Pd2Ag5 (C2/c), (001) surface, 11.0 Å film by PET-OMat-S (machine-learned potential) => surface formation energy 1.09 J/m2